Relaxed structures from a DFT study of the reaction Mg-O-H* + SiH3(NiPr2) → Mg-O-SiH3* + HNiPr2 (next cycle's ligand exchange; following O-H* + MgCp2 → O-Mg(C5H5)* + CpH and then O-Mg(C5H5)* + H2O → O-Mg(OH)* + CpH; the grafted Mg is bonded to two O and one OH of the surface) on α-cristobalite SiO2(101) with 4.9 single silanols per nm²

They can include metastable forms, forms that only their symmetry keeps from distorting, and reference structures, such as a clean host or a free molecule. Many lattices were held, and may come from another functional. Learned potentials proposed many of the starting structures, and made any amorphous part.

A slab (6 C, 33 H, 1 Mg, 1 N, 65 O and 33 Si atoms), relaxed in r2SCAN+rVV10 with the first 40 atoms held:
139
Lattice="12.8567 0 0 -2.0524 12.6918 0 0 0 27.5" pbc="T T F"
H 7.08 2.814 6
H 3.353 5.987 6
H -0.375 9.16 6
H 8.755 12.333 6
H 1.73 0.184 6.474
H 10.859 3.357 6.474
H 7.132 6.53 6.474
H 3.405 9.703 6.474
O 5.86 1.102 7.332
O 2.133 4.275 7.332
O 11.262 7.448 7.332
O 7.535 10.621 7.332
Si 6.589 2.542 7.355
Si 2.862 5.715 7.355
Si -0.866 8.888 7.355
Si 8.264 12.061 7.355
Si 2.254 0.294 7.843
O 9.266 0.518 7.774
Si 11.383 3.467 7.843
O 5.539 3.691 7.774
Si 7.656 6.64 7.843
O 1.812 6.864 7.774
Si 3.929 9.813 7.843
O 10.942 10.037 7.774
O 0 2.816 7.898
O 9.129 5.989 7.898
O 5.402 9.162 7.898
O 1.675 12.335 7.898
Si 5.232 0.017 8.345
O 2.383 1.84 8.29
Si 1.505 3.19 8.345
O 11.512 5.013 8.29
Si 10.634 6.363 8.345
O 7.785 8.186 8.29
Si 6.907 9.536 8.345
O 4.058 11.358 8.29
O 7.806 2.577 8.414
O 4.078 5.75 8.414
O 0.351 8.923 8.414
O 9.48 12.096 8.414
Si 9.109 1.722 8.849
O 10.408 2.679 8.868
Si 5.381 4.897 8.85
O 6.682 5.852 8.864
Si 1.649 8.066 8.859
O 2.956 9.018 8.865
Si 10.777 11.235 8.856
O -0.777 12.192 8.866
O 1.508 3.794 9.843
O 10.643 7.006 9.823
O 6.936 10.19 9.815
O 5.278 0.6 9.861
O 10.54 10.658 10.345
O 8.922 1.156 10.354
O 5.205 4.341 10.352
O 1.446 7.503 10.359
O 9.114 5.378 11.219
Si 9.934 6.78 11.247
O 5.374 8.57 11.191
Si 6.204 9.959 11.223
O 1.599 11.718 11.235
Si 4.495 0.398 11.258
O -0.049 2.184 11.258
Si 0.809 3.566 11.278
O 5.195 11.199 11.498
O 3.606 1.706 11.551
O -0.178 4.815 11.578
O 8.921 7.998 11.56
Si 9.322 1.403 11.902
Si 5.596 4.605 11.9
Si 1.866 7.762 11.908
Si 10.999 10.865 11.888
O -0.408 10.231 12.132
O 7.058 3.993 12.236
O 5.732 6.181 12.25
O 3.339 7.151 12.188
O -1.767 12.439 12.247
O 10.765 0.783 12.259
O 9.426 2.97 12.271
O 1.971 9.32 12.277
Si 12.337 1.132 12.406
O 1.923 3.523 12.444
Si 8.615 4.362 12.385
O 11.075 6.769 12.393
Si 4.883 7.548 12.36
O 7.33 9.96 12.383
O 5.581 0.304 12.525
Si 1.12 10.703 12.457
Si -0.436 5.929 12.726
Si 8.663 9.1 12.722
Si 4.975 12.237 12.71
O 8.186 0.665 12.8
Si 3.315 2.745 12.799
O 4.495 3.875 12.808
O 0.809 6.95 12.836
O 9.915 10.109 12.836
O 8.908 5.064 13.834
O 5.149 8.289 13.799
O -0.238 1.791 13.876
O 1.349 11.39 13.853
H 9.841 5.053 14.106
O -0.794 5.181 14.136
H 6.071 8.259 14.103
O 8.297 8.333 14.117
H 4.863 10.437 14.064
O 4.938 11.406 14.12
H 0.692 1.776 14.151
O 3.222 1.952 14.162
H 8.644 7.437 14.22
H -0.385 4.32 14.282
Mg 4.129 0.319 14.427
H 5.739 3.132 14.912
H 7.984 2.493 15.129
H 9.914 1.044 15.32
H 6.834 4.454 15.358
H 4.149 12.294 15.458
O 5.589 0.314 15.734
C 5.961 3.877 15.677
H 5.105 4.556 15.716
H 8.485 0.104 15.752
H 10.188 3.348 15.983
C 9.113 0.944 16.057
C 8.341 2.256 16.139
H 6.176 1.027 16.195
H 8.833 4.36 16.48
C 9.279 3.372 16.593
H 9.588 0.696 17.013
N 7.125 2.092 16.991
C 6.157 3.242 17.044
H 5.203 2.777 17.326
H 9.575 3.236 17.638
H 7.377 4.853 17.88
C 6.471 4.29 18.11
H 5.642 5.001 18.17
H 5.472 12.473 18.231
Si 7.289 1.215 18.505
H 6.59 3.843 19.101
H 5.995 1.374 19.205
H 8.383 1.714 19.377

A slab (6 C, 33 H, 1 Mg, 1 N, 65 O and 33 Si atoms), relaxed in r2SCAN+rVV10 with the first 40 atoms held:
139
Lattice="12.8567 0 0 -2.0524 12.6918 0 0 0 27.5" pbc="T T F"
H 7.08 2.814 6
H 3.353 5.987 6
H -0.375 9.16 6
H 8.755 12.333 6
H 1.73 0.184 6.474
H 10.859 3.357 6.474
H 7.132 6.53 6.474
H 3.405 9.703 6.474
O 5.86 1.102 7.332
O 2.133 4.275 7.332
O 11.262 7.448 7.332
O 7.535 10.621 7.332
Si 6.589 2.542 7.355
Si 2.862 5.715 7.355
Si -0.866 8.888 7.355
Si 8.264 12.061 7.355
Si 2.254 0.294 7.843
O 9.266 0.518 7.774
Si 11.383 3.467 7.843
O 5.539 3.691 7.774
Si 7.656 6.64 7.843
O 1.812 6.864 7.774
Si 3.929 9.813 7.843
O 10.942 10.037 7.774
O 0 2.816 7.898
O 9.129 5.989 7.898
O 5.402 9.162 7.898
O 1.675 12.335 7.898
Si 5.232 0.017 8.345
O 2.383 1.84 8.29
Si 1.505 3.19 8.345
O 11.512 5.013 8.29
Si 10.634 6.363 8.345
O 7.785 8.186 8.29
Si 6.907 9.536 8.345
O 4.058 11.358 8.29
O 7.806 2.577 8.414
O 4.078 5.75 8.414
O 0.351 8.923 8.414
O 9.48 12.096 8.414
Si 9.111 1.724 8.841
Si 5.38 4.894 8.846
O 10.407 2.683 8.864
O 6.679 5.852 8.863
Si 1.648 8.065 8.86
O 2.955 9.015 8.863
Si 10.776 11.236 8.853
O -0.777 12.192 8.864
O 1.519 3.795 9.843
O 10.652 7.024 9.816
O 6.908 10.162 9.832
O 5.291 0.607 9.858
O 8.948 1.147 10.339
O 5.211 4.289 10.329
O 10.528 10.66 10.338
O 1.436 7.495 10.355
O 9.101 5.42 11.194
Si 9.941 6.809 11.239
O 1.642 11.709 11.23
Si 4.512 0.403 11.257
O -0.032 2.193 11.264
Si 0.833 3.57 11.283
O 5.362 8.627 11.326
Si 6.215 9.997 11.276
O 3.598 1.7 11.536
O 5.265 11.28 11.545
O -0.158 4.816 11.584
O 8.945 8.033 11.57
Si 9.353 1.436 11.872
Si 5.615 4.584 11.866
Si 1.88 7.746 11.899
Si 11.025 10.871 11.868
O 5.746 6.165 12.149
O -0.384 10.22 12.065
O 9.491 3.013 12.197
O 7.084 3.978 12.209
O 3.337 7.095 12.152
O -1.735 12.447 12.221
O 10.782 0.794 12.263
Si 8.636 4.375 12.341
O 1.992 9.303 12.263
Si 12.359 1.13 12.4
O 11.079 6.763 12.387
Si 4.874 7.506 12.4
O 7.373 9.992 12.408
Si 1.138 10.684 12.433
O 5.579 0.344 12.542
O 1.947 3.522 12.451
Si -0.427 5.934 12.722
Si 8.702 9.13 12.742
O 8.19 0.778 12.785
Si 3.34 2.734 12.793
O 4.53 3.856 12.802
O 0.813 6.955 12.84
O 9.957 10.139 12.845
Si 4.999 12.309 12.757
O 8.935 5.047 13.81
O 1.304 11.37 13.838
O -0.216 1.766 13.884
O 5.063 8.027 13.922
H 9.88 5.089 14.036
H 0.72 1.766 14.141
O -0.797 5.187 14.135
O 3.265 1.937 14.157
H 8.635 7.443 14.207
H 5.909 8.428 14.155
O 8.401 8.378 14.156
O 4.99 11.527 14.159
H -0.371 4.334 14.284
Mg 4.144 0.274 14.407
H 5.96 2.692 14.756
H 8.194 1.845 14.925
H 4.403 11.892 14.872
H 7.156 3.966 15.08
H 10.046 0.33 15.198
C 6.263 3.469 15.461
H 5.452 4.201 15.479
H 10.43 2.7 15.629
H 6.561 12.206 15.806
O 5.452 0.077 15.855
C 8.587 1.698 15.934
C 9.289 0.351 15.987
H 9.138 3.807 16.072
C 9.552 2.821 16.27
H 6.653 0.955 16.371
H 3.15 12.085 16.485
N 7.343 1.665 16.827
H 9.815 0.208 16.938
C 6.46 2.922 16.858
H 5.502 2.52 17.206
H 9.894 2.771 17.308
H 7.85 4.467 17.527
C 6.929 3.98 17.843
H 6.153 4.747 17.906
H 5.649 12.17 18.302
Si 7.579 0.936 18.472
H 7.073 3.586 18.854
H 8.771 1.509 19.123
H 6.351 1.26 19.224

A slab (6 C, 33 H, 1 Mg, 1 N, 65 O and 33 Si atoms), relaxed in r2SCAN+rVV10 with the first 40 atoms held:
139
Lattice="12.8567 0 0 -2.0524 12.6918 0 0 0 27.5" pbc="T T F"
H 7.08 2.814 6
H 3.353 5.987 6
H -0.375 9.16 6
H 8.755 12.333 6
H 1.73 0.184 6.474
H 10.859 3.357 6.474
H 7.132 6.53 6.474
H 3.405 9.703 6.474
O 5.86 1.102 7.332
O 2.133 4.275 7.332
O 11.262 7.448 7.332
O 7.535 10.621 7.332
Si 6.589 2.542 7.355
Si 2.862 5.715 7.355
Si -0.866 8.888 7.355
Si 8.264 12.061 7.355
Si 2.254 0.294 7.843
O 9.266 0.518 7.774
Si 11.383 3.467 7.843
O 5.539 3.691 7.774
Si 7.656 6.64 7.843
O 1.812 6.864 7.774
Si 3.929 9.813 7.843
O 10.942 10.037 7.774
O 0 2.816 7.898
O 9.129 5.989 7.898
O 5.402 9.162 7.898
O 1.675 12.335 7.898
Si 5.232 0.017 8.345
O 2.383 1.84 8.29
Si 1.505 3.19 8.345
O 11.512 5.013 8.29
Si 10.634 6.363 8.345
O 7.785 8.186 8.29
Si 6.907 9.536 8.345
O 4.058 11.358 8.29
O 7.806 2.577 8.414
O 4.078 5.75 8.414
O 0.351 8.923 8.414
O 9.48 12.096 8.414
Si 9.108 1.722 8.848
O 10.408 2.677 8.868
Si 5.381 4.896 8.851
O 6.681 5.854 8.864
Si 1.649 8.064 8.856
O 2.954 9.019 8.865
Si 10.779 11.235 8.857
O -0.777 12.194 8.865
O 5.29 0.631 9.836
O 10.649 7.017 9.818
O 6.887 10.195 9.824
O 1.515 3.783 9.851
O 1.451 7.475 10.347
O 10.564 10.654 10.348
O 8.918 1.149 10.35
O 5.216 4.332 10.352
Si 4.467 0.454 11.206
O 9.122 5.385 11.198
Si 9.941 6.787 11.241
O 5.386 8.572 11.245
O 1.614 11.751 11.222
O -0.046 2.198 11.281
Si 0.834 3.565 11.299
Si 6.202 9.967 11.262
O 3.559 1.754 11.45
O -0.141 4.825 11.599
O 8.93 8.004 11.564
O 5.185 11.187 11.617
Si 9.336 1.408 11.89
Si 5.613 4.587 11.901
Si 1.883 7.757 11.887
Si 11.032 10.869 11.889
O -0.369 10.256 12.148
O 10.772 0.771 12.244
O 9.457 2.976 12.243
O 7.083 3.986 12.233
O 5.74 6.162 12.249
O 3.344 7.128 12.185
O 2.009 9.324 12.196
O -1.75 12.446 12.237
O 5.579 0.441 12.446
Si 12.341 1.128 12.411
Si 8.64 4.364 12.366
O 11.084 6.77 12.385
Si 4.886 7.525 12.389
O 7.361 9.98 12.389
Si 1.174 10.706 12.437
O 1.94 3.51 12.479
Si -0.419 5.949 12.73
Si 8.688 9.111 12.726
Si 4.933 12.327 12.723
O 8.198 0.689 12.806
Si 3.338 2.71 12.778
O 4.525 3.838 12.813
O 0.815 6.985 12.836
O 9.952 10.108 12.835
O 8.958 5.067 13.809
O 1.483 11.346 13.837
O -0.257 1.76 13.896
O 5.126 8.215 13.85
O 3.329 1.827 14.086
H 9.896 5.061 14.065
O -0.784 5.219 14.148
H 6.051 8.25 14.139
O 8.33 8.355 14.128
H 0.66 1.694 14.201
H 8.68 7.461 14.236
O 4.613 11.717 14.21
Mg 4.424 0.228 14.333
H -0.346 4.378 14.325
H 4.526 10.757 14.284
H 8.081 2.509 15.098
H 5.919 3.593 15.138
H 9.791 0.779 15.165
H 7.277 4.671 15.459
H 10.447 3.043 15.687
H 8.274 0.086 15.751
O 5.186 1.123 15.933
H 4.637 1.92 15.86
C 6.363 4.255 15.887
C 9.052 0.819 15.968
H 5.665 5.08 16.049
C 8.497 2.234 16.077
H 6.082 1.433 16.311
H 9.329 4.242 16.338
C 9.634 3.199 16.404
H 9.569 0.525 16.89
N 7.362 2.26 17.046
C 6.621 3.554 17.216
H 10.031 3.011 17.406
H 5.647 3.252 17.627
H 8.174 4.943 17.888
C 7.233 4.515 18.235
H 5.375 12.559 18.206
H 6.538 5.339 18.418
Si 7.505 1.31 18.517
H 7.417 4.023 19.195
H 8.754 1.561 19.281
H 6.343 1.693 19.35

A slab (6 C, 33 H, 1 Mg, 1 N, 65 O and 33 Si atoms), relaxed in r2SCAN+rVV10 with the first 40 atoms held:
139
Lattice="12.8567 0 0 -2.0524 12.6918 0 0 0 27.5" pbc="T T F"
H 7.08 2.814 6
H 3.353 5.987 6
H -0.375 9.16 6
H 8.755 12.333 6
H 1.73 0.184 6.474
H 10.859 3.357 6.474
H 7.132 6.53 6.474
H 3.405 9.703 6.474
O 5.86 1.102 7.332
O 2.133 4.275 7.332
O 11.262 7.448 7.332
O 7.535 10.621 7.332
Si 6.589 2.542 7.355
Si 2.862 5.715 7.355
Si -0.866 8.888 7.355
Si 8.264 12.061 7.355
Si 2.254 0.294 7.843
O 9.266 0.518 7.774
Si 11.383 3.467 7.843
O 5.539 3.691 7.774
Si 7.656 6.64 7.843
O 1.812 6.864 7.774
Si 3.929 9.813 7.843
O 10.942 10.037 7.774
O 0 2.816 7.898
O 9.129 5.989 7.898
O 5.402 9.162 7.898
O 1.675 12.335 7.898
Si 5.232 0.017 8.345
O 2.383 1.84 8.29
Si 1.505 3.19 8.345
O 11.512 5.013 8.29
Si 10.634 6.363 8.345
O 7.785 8.186 8.29
Si 6.907 9.536 8.345
O 4.058 11.358 8.29
O 7.806 2.577 8.414
O 4.078 5.75 8.414
O 0.351 8.923 8.414
O 9.48 12.096 8.414
Si 9.109 1.722 8.844
Si 5.381 4.895 8.849
O 10.407 2.679 8.868
O 6.68 5.854 8.864
Si 1.65 8.064 8.857
O 2.954 9.019 8.865
Si 10.779 11.236 8.856
O -0.777 12.194 8.865
O 5.288 0.632 9.836
O 1.52 3.79 9.848
O 10.652 7.021 9.816
O 6.874 10.194 9.827
O 8.926 1.136 10.34
O 5.219 4.312 10.343
O 1.458 7.472 10.348
O 10.559 10.656 10.347
Si 4.467 0.458 11.209
O 9.111 5.407 11.198
Si 9.942 6.801 11.239
O 1.62 11.751 11.219
O -0.035 2.202 11.278
Si 0.841 3.572 11.296
O 5.38 8.582 11.267
Si 6.198 9.975 11.273
O 3.551 1.755 11.444
O -0.14 4.83 11.591
O 8.938 8.023 11.56
O 5.186 11.195 11.646
Si 9.349 1.415 11.875
Si 5.616 4.575 11.888
Si 1.887 7.755 11.89
Si 11.038 10.874 11.885
O -0.366 10.252 12.132
O 10.781 0.778 12.24
O 9.476 2.989 12.2
O 7.091 3.984 12.234
O 5.74 6.152 12.219
O 3.345 7.123 12.199
O 2.012 9.322 12.192
O -1.741 12.45 12.233
O 5.575 0.459 12.447
Si 12.352 1.132 12.408
Si 8.651 4.367 12.354
O 11.083 6.774 12.384
Si 4.89 7.515 12.396
O 7.365 9.989 12.393
Si 1.176 10.704 12.431
O 1.948 3.525 12.474
Si -0.419 5.95 12.724
Si 8.694 9.125 12.726
Si 4.93 12.357 12.729
O 8.196 0.724 12.791
Si 3.338 2.707 12.775
O 4.54 3.824 12.813
O 0.813 6.985 12.837
O 9.958 10.118 12.839
O 8.981 5.035 13.812
O 1.472 11.341 13.833
O -0.238 1.767 13.89
O 5.149 8.163 13.87
H 9.928 5.06 14.038
O 3.311 1.827 14.083
O -0.791 5.209 14.137
H 6.08 8.218 14.137
O 8.334 8.363 14.125
H 0.685 1.712 14.18
O 4.639 11.822 14.247
H -0.368 4.357 14.299
H 8.722 7.489 14.253
Mg 4.359 0.224 14.407
H 4.596 10.872 14.416
H 6.428 4.456 14.702
H 8.567 0.813 15.258
H 6.595 2.116 15.509
H 8.441 3.347 15.46
H 10.077 1.604 15.704
C 6.324 4.79 15.736
H 5.527 5.537 15.763
C 9.061 1.386 16.045
H 7.256 5.275 16.034
O 4.933 0.755 16.214
C 8.345 2.696 16.335
H 4.969 3.271 16.329
N 6.85 2.426 16.448
H 4.164 1.254 16.517
C 5.948 3.641 16.655
H 9.127 0.763 16.94
H 4.73 12.275 17.086
H 10.038 3.424 17.387
Si 6.269 0.898 17.532
C 8.955 3.408 17.53
H 8.625 4.443 17.615
C 5.838 4.075 18.109
H 5.016 4.791 18.182
H 5.15 1.056 18.509
H 7.366 1.228 18.526
H 8.743 2.885 18.462
H 6.74 4.571 18.465
H 5.614 3.242 18.777

A slab (6 C, 33 H, 1 Mg, 1 N, 65 O and 33 Si atoms), relaxed in r2SCAN+rVV10 with the first 40 atoms held:
139
Lattice="12.8567 0 0 -2.0524 12.6918 0 0 0 27.5" pbc="T T F"
H 7.08 2.814 6
H 3.353 5.987 6
H -0.375 9.16 6
H 8.755 12.333 6
H 1.73 0.184 6.474
H 10.859 3.357 6.474
H 7.132 6.53 6.474
H 3.405 9.703 6.474
O 5.86 1.102 7.332
O 2.133 4.275 7.332
O 11.262 7.448 7.332
O 7.535 10.621 7.332
Si 6.589 2.542 7.355
Si 2.862 5.715 7.355
Si -0.866 8.888 7.355
Si 8.264 12.061 7.355
Si 2.254 0.295 7.843
O 9.267 0.518 7.773
Si 11.383 3.467 7.843
O 5.539 3.691 7.773
Si 7.656 6.64 7.843
O 1.812 6.864 7.773
Si 3.929 9.813 7.843
O 10.941 10.037 7.773
O 0 2.816 7.898
O 9.129 5.989 7.898
O 5.402 9.162 7.898
O 1.675 12.335 7.898
Si 5.232 0.017 8.345
O 2.383 1.84 8.29
Si 1.505 3.19 8.345
O 11.512 5.013 8.29
Si 10.634 6.363 8.345
O 7.785 8.186 8.29
Si 6.907 9.536 8.345
O 4.058 11.358 8.29
O 7.806 2.577 8.414
O 4.078 5.75 8.414
O 0.351 8.923 8.414
O 9.481 12.096 8.414
Si 9.108 1.723 8.844
Si 5.38 4.893 8.843
O 10.408 2.678 8.865
O 6.678 5.855 8.862
Si 1.651 8.064 8.858
O 2.954 9.02 8.863
Si 10.778 11.235 8.856
O -0.777 12.192 8.865
O 5.287 0.649 9.823
O 10.683 7.012 9.815
O 6.84 10.202 9.833
O 1.529 3.781 9.854
O 8.927 1.151 10.346
O 5.211 4.274 10.318
O 10.55 10.651 10.346
O 1.471 7.474 10.351
Si 4.471 0.444 11.19
O 9.141 5.386 11.188
Si 9.974 6.775 11.233
O 1.646 11.725 11.187
O 0.001 2.175 11.281
Si 0.867 3.551 11.31
O 5.378 8.602 11.295
Si 6.207 9.988 11.305
O 3.536 1.723 11.455
O 8.966 8 11.527
O -0.114 4.804 11.619
O 5.231 11.202 11.781
Si 9.376 1.428 11.873
Si 5.641 4.551 11.851
Si 1.909 7.748 11.892
Si 11.052 10.848 11.878
O 5.773 6.135 12.126
O -0.346 10.227 12.088
O 10.802 0.761 12.212
O 9.524 2.997 12.215
O 7.113 3.949 12.168
O 3.366 7.109 12.197
O 2.034 9.314 12.206
O -1.727 12.419 12.246
Si 8.659 4.355 12.346
O 5.586 0.465 12.407
Si 12.37 1.107 12.403
O 11.106 6.754 12.385
Si 4.918 7.481 12.382
O 7.415 9.967 12.384
Si 1.187 10.695 12.408
O 1.971 3.494 12.496
Si -0.395 5.937 12.741
Si 8.728 9.081 12.705
O 8.237 0.753 12.812
Si 3.376 2.696 12.775
O 4.563 3.823 12.79
O 0.835 6.977 12.837
O 9.992 10.076 12.846
Si 4.944 12.418 12.801
O 8.92 5.056 13.802
O 1.443 11.366 13.803
O -0.24 1.731 13.893
O 5.23 8.032 13.883
O 3.418 1.825 14.097
H 9.844 5.034 14.101
H 6.176 8.074 14.094
O 8.369 8.284 14.089
H 0.671 1.657 14.208
O -0.754 5.222 14.167
H 8.684 7.372 14.157
Mg 4.502 0.167 14.33
H -0.334 4.372 14.342
O 4.492 12.07 14.328
H 6.983 10.369 14.921
H 9.174 0.216 14.984
H 8.683 12.092 14.978
H 5.025 11.669 15.122
H 3.492 9.963 15.215
C 7.774 12.252 15.562
H 4.229 1.846 15.754
C 7.132 10.905 15.869
H 5.567 9.043 16.091
O 4.717 1.088 16.156
C 3.599 9.814 16.289
H 9.039 10.002 16.254
N 5.753 11.083 16.437
H 10.123 0.081 16.48
H 5.549 1.411 16.517
H 3.121 8.863 16.537
C 5.058 9.776 16.723
C 8.065 10.077 16.743
H 3.049 10.604 16.813
H 7.61 0.987 16.917
H 7.702 9.059 16.892
Si 5.534 12.364 17.614
H 8.207 10.551 17.72
C 5.175 9.328 18.179
H 4.193 12.211 18.215
H 4.819 8.299 18.275
H 6.202 9.364 18.545
H 6.555 12.401 18.69
H 4.552 9.945 18.833

A slab (6 C, 33 H, 1 Mg, 1 N, 65 O and 33 Si atoms), relaxed in r2SCAN+rVV10 with the first 40 atoms held:
139
Lattice="12.8567 0 0 -2.0524 12.6918 0 0 0 27.5" pbc="T T F"
H 7.08 2.814 6
H 3.353 5.987 6
H -0.375 9.16 6
H 8.755 12.333 6
H 1.73 0.184 6.474
H 10.859 3.357 6.474
H 7.132 6.53 6.474
H 3.405 9.703 6.474
O 5.86 1.102 7.332
O 2.133 4.275 7.332
O 11.262 7.448 7.332
O 7.535 10.621 7.332
Si 6.589 2.542 7.355
Si 2.862 5.715 7.355
Si -0.866 8.888 7.355
Si 8.264 12.061 7.355
Si 2.254 0.295 7.843
O 9.267 0.518 7.773
Si 11.383 3.467 7.843
O 5.539 3.691 7.773
Si 7.656 6.64 7.843
O 1.812 6.864 7.773
Si 3.929 9.813 7.843
O 10.941 10.037 7.773
O 0 2.816 7.898
O 9.129 5.989 7.898
O 5.402 9.162 7.898
O 1.675 12.335 7.898
Si 5.232 0.017 8.345
O 2.383 1.84 8.29
Si 1.505 3.19 8.345
O 11.512 5.013 8.29
Si 10.634 6.363 8.345
O 7.785 8.186 8.29
Si 6.907 9.536 8.345
O 4.058 11.358 8.29
O 7.806 2.577 8.414
O 4.078 5.75 8.414
O 0.351 8.923 8.414
O 9.481 12.096 8.414
Si 9.108 1.723 8.844
Si 5.38 4.896 8.849
Si 1.642 8.065 8.849
O 10.409 2.677 8.866
O 6.681 5.853 8.863
O 2.956 9.01 8.868
Si 10.782 11.235 8.855
O -0.775 12.195 8.865
O 5.307 0.632 9.829
O 10.684 7.005 9.818
O 6.856 10.167 9.85
O 1.552 3.774 9.856
O 8.926 1.146 10.344
O 5.205 4.332 10.346
O 1.361 7.482 10.325
O 10.586 10.651 10.347
Si 4.52 0.37 11.203
O 0.051 2.113 11.245
O 9.199 5.331 11.192
Si 10.01 6.734 11.249
O 1.748 11.623 11.19
Si 0.902 3.497 11.308
O 5.451 8.517 11.323
Si 6.27 9.911 11.337
O 3.55 1.618 11.486
O -0.102 4.722 11.639
O 8.993 7.939 11.58
Si 1.898 7.66 11.838
O 5.27 11.106 11.825
Si 9.405 1.388 11.868
Si 5.654 4.528 11.888
O 3.361 6.975 11.925
Si -1.745 10.826 11.875
O 7.137 3.922 12.132
O -0.284 10.195 12.073
O 10.841 0.718 12.162
O 9.54 2.949 12.247
Si 8.681 4.315 12.348
O 5.766 6.09 12.31
O 2.084 9.203 12.259
O -1.666 12.393 12.268
O 5.64 0.401 12.416
Si 12.404 1.069 12.38
O 11.162 6.705 12.381
Si 4.851 7.417 12.357
O 7.478 9.899 12.411
Si 1.258 10.613 12.415
O 2.006 3.425 12.492
O 8.288 0.681 12.809
Si 3.402 2.617 12.788
O 4.6 3.728 12.795
Si -0.366 5.861 12.756
O 0.889 6.877 12.84
Si 8.811 9.038 12.756
O 10.055 10.063 12.838
Si 4.996 12.348 12.814
O 8.894 5.022 13.806
O 1.534 11.283 13.809
O -0.242 1.73 13.863
O 4.893 8.009 13.875
O 3.442 1.758 14.118
H 9.812 5.064 14.117
H 4.19 8.633 14.087
H 0.658 1.646 14.206
O -0.721 5.155 14.185
H 8.494 7.348 14.175
O 8.649 8.301 14.191
Mg 4.547 0.118 14.335
H -0.386 4.259 14.312
O 4.546 12.007 14.345
H 7.056 10.314 14.924
H 8.73 12.064 14.909
H 9.216 0.178 14.953
H 5.098 11.633 15.142
H 3.471 10.081 15.367
C 7.836 12.223 15.518
H 4.281 1.789 15.773
C 7.217 10.874 15.855
H 5.633 9.022 16.056
O 4.784 1.035 16.16
H 9.146 10.026 16.237
H 10.209 0.063 16.421
C 3.672 9.802 16.404
N 5.843 11.05 16.444
H 5.62 1.365 16.508
H 3.215 8.826 16.588
C 5.16 9.741 16.735
C 8.173 10.073 16.728
H 7.68 0.952 16.922
H 7.843 9.043 16.87
H 3.153 10.527 17.039
Si 5.646 12.333 17.625
H 8.302 10.55 17.705
C 5.344 9.256 18.173
H 4.965 8.236 18.268
H 4.328 12.164 18.273
H 6.389 9.258 18.482
H 6.7 12.385 18.666
H 4.775 9.877 18.872

A slab (6 C, 33 H, 1 Mg, 1 N, 65 O and 33 Si atoms), relaxed in r2SCAN+rVV10 with the first 40 atoms held:
139
Lattice="12.8567 0 0 -2.0524 12.6918 0 0 0 27.5" pbc="T T F"
H 7.08 2.814 6
H 3.353 5.987 6
H -0.375 9.16 6
H 8.755 12.333 6
H 1.73 0.184 6.474
H 10.859 3.357 6.474
H 7.132 6.53 6.474
H 3.405 9.703 6.474
O 5.86 1.102 7.332
O 2.133 4.275 7.332
O 11.262 7.448 7.332
O 7.535 10.621 7.332
Si 6.589 2.542 7.355
Si 2.862 5.715 7.355
Si -0.866 8.888 7.355
Si 8.264 12.061 7.355
Si 2.254 0.295 7.843
O 9.267 0.518 7.773
Si 11.383 3.467 7.843
O 5.539 3.691 7.773
Si 7.656 6.64 7.843
O 1.812 6.864 7.773
Si 3.929 9.813 7.843
O 10.941 10.037 7.773
O 0 2.816 7.898
O 9.129 5.989 7.898
O 5.402 9.162 7.898
O 1.675 12.335 7.898
Si 5.232 0.017 8.345
O 2.383 1.84 8.29
Si 1.505 3.19 8.345
O 11.512 5.013 8.29
Si 10.634 6.363 8.345
O 7.785 8.186 8.29
Si 6.907 9.536 8.345
O 4.058 11.358 8.29
O 7.806 2.577 8.414
O 4.078 5.75 8.414
O 0.351 8.923 8.414
O 9.481 12.096 8.414
Si 9.108 1.724 8.842
Si 5.381 4.893 8.844
O 10.408 2.678 8.866
O 6.678 5.855 8.862
Si 1.651 8.063 8.857
O 2.954 9.02 8.863
Si 10.779 11.235 8.855
O -0.777 12.193 8.865
O 5.293 0.648 9.824
O 10.677 7.012 9.816
O 6.832 10.202 9.834
O 1.53 3.778 9.856
O 8.928 1.149 10.343
O 5.217 4.272 10.319
O 1.468 7.464 10.345
O 10.552 10.646 10.341
Si 4.473 0.433 11.188
O 9.149 5.375 11.19
Si 9.975 6.767 11.238
O 1.648 11.715 11.173
O 0.011 2.168 11.287
Si 0.874 3.546 11.314
O 5.379 8.595 11.299
Si 6.207 9.982 11.311
O 3.541 1.713 11.458
O 8.96 7.981 11.549
O -0.11 4.795 11.627
O 5.236 11.193 11.81
Si 9.386 1.424 11.866
Si 5.649 4.544 11.852
Si 1.917 7.737 11.884
Si 11.061 10.835 11.872
O 5.782 6.128 12.129
O -0.336 10.214 12.078
O 10.81 0.751 12.2
O 9.537 2.99 12.214
O 7.121 3.938 12.169
O 3.371 7.09 12.182
O 2.047 9.303 12.188
O -1.718 12.407 12.242
Si 8.666 4.345 12.349
O 5.582 0.442 12.412
Si 12.378 1.093 12.4
O 11.112 6.748 12.386
Si 4.92 7.47 12.383
O 7.42 9.956 12.381
Si 1.198 10.681 12.394
O 1.978 3.488 12.499
Si -0.388 5.935 12.742
Si 8.732 9.076 12.716
O 8.248 0.754 12.809
Si 3.384 2.689 12.777
O 4.571 3.813 12.789
O 0.844 6.972 12.835
O 10.004 10.061 12.837
Si 4.951 12.425 12.812
O 8.93 5.036 13.809
O 1.457 11.353 13.788
O -0.238 1.703 13.899
O 5.211 8.014 13.888
O 3.421 1.817 14.097
H 9.856 5.023 14.1
H 6.15 8.076 14.119
O 8.377 8.305 14.117
H 0.68 1.648 14.199
O -0.747 5.229 14.174
H 8.696 7.396 14.2
H 7.641 11.728 14.203
Mg 4.495 0.155 14.338
H -0.295 4.401 14.369
O 4.529 12.122 14.365
H 9.16 12.137 14.99
C 8.202 11.632 15.136
H 8.76 1.338 15.241
H 5.181 12.004 15.152
H 8.412 10.577 15.311
H 6.433 9.933 15.516
H 10.434 1.483 15.788
H 4.014 1.708 15.84
H 3.945 10.199 15.91
C 9.445 1.108 16.062
O 4.466 0.926 16.233
H 4.626 8.634 16.3
C 7.477 12.293 16.295
C 6.048 10.217 16.501
N 6.095 11.723 16.517
C 4.624 9.685 16.594
H 5.22 1.228 16.754
H 9.122 1.661 16.949
H 8.069 12.123 17.208
H 6.884 1.17 17.444
H 6.879 8.496 17.491
H 7.977 9.877 17.481
C 6.929 9.585 17.572
H 4.225 9.752 17.608
Si 5.326 12.528 17.879
H 4.16 11.773 18.371
H 6.579 9.859 18.574
H 8.337 0.081 18.987
